First-principles data

With DFT-r2SCAN, we obtain for tetragonal W₂Mo (space group I4/mmm) an interband ε_2 at 3 eV of 25 and an interband ε_2 at 5 eV of 25.
With r2SCAN+rVV10, we obtain for tetragonal BaScPt (space group P4/nmm) an interband ε_2 at 3 eV of 4.3 and an interband ε_2 at 5 eV of 7.4.
With DFT-r2SCAN, we obtain for CrNiSb2 (space group P-3m1) an interband ε_2 at 3 eV of 12 and an interband ε_2 at 5 eV of 8.9.
Calculations on Cu9Ag (space group Pmmm) with DFT-r2SCAN yield an interband ε_2 at 3 eV of 6.4 and an interband ε_2 at 5 eV of 6.5.
With r2SCAN+rVV10, we obtain for orthorhombic CaSb₂ (space group Cmcm) an interband ε_2 at 3 eV of 13 and an interband ε_2 at 5 eV of 7.1.
With DFT-r2SCAN, we obtain for cubic Hf₆Pt₇Al₁₆ (space group Fm3̄m) an interband ε_2 at 3 eV of 19 and an interband ε_2 at 5 eV of 9.5.
Calculations on monoclinic YPdSi₃ (space group P2/m) with DFT-r2SCAN yield an interband ε_2 at 0.5 eV of 45, an interband ε_2 at 0.75 eV of 33, an interband ε_2 at 1 eV of 28, an interband ε_2 at 1.25 eV of 21, an interband ε_2 at 1.5 eV of 18 and an interband ε_2 at 2 eV of 18.
Calculations on Cu5Au6Ga (space group P2/m) with DFT-r2SCAN yield an interband ε_2 at 0.5 eV of 76, an interband ε_2 at 0.75 eV of 50, an interband ε_2 at 1 eV of 22, an interband ε_2 at 1.25 eV of 11, an interband ε_2 at 1.5 eV of 6.4 and an interband ε_2 at 2 eV of 6.7.
With DFT-r2SCAN, we obtain for SrAu2In4 (space group Cmmm) an interband ε_2 at 3 eV of 8.9 and an interband ε_2 at 5 eV of 2.7.
Calculations on orthorhombic Sr₂Ag₃Ge (space group Pmm2) with DFT-r2SCAN yield an interband ε_2 at 0.5 eV of 16, an interband ε_2 at 0.75 eV of 25, an interband ε_2 at 1 eV of 29, an interband ε_2 at 1.25 eV of 18, an interband ε_2 at 1.5 eV of 11 and an interband ε_2 at 2 eV of 15.
With DFT-r2SCAN, we obtain for monoclinic TiTa₂NbC₄ (space group P2/m) an interband ε_2 at 0.5 eV of 29, an interband ε_2 at 0.75 eV of 14, an interband ε_2 at 1 eV of 9.3, an interband ε_2 at 1.25 eV of 8.4, an interband ε_2 at 1.5 eV of 8.4 and an interband ε_2 at 2 eV of 8.1.
With DFT-r2SCAN, we obtain for YVMnSi2 (space group I-4m2) an interband ε_2 at 0.5 eV of 27, an interband ε_2 at 0.75 eV of 24, an interband ε_2 at 1 eV of 21, an interband ε_2 at 1.25 eV of 22, an interband ε_2 at 1.5 eV of 21 and an interband ε_2 at 2 eV of 22.